DFT results

Ti-Ta-W compound TiTa5W6 (#71), (001) facet, film 6.8 angstroms in thickness; vdW-DF2; DOS near EF (about ±0.2 eV): 1.010 states/eV per atom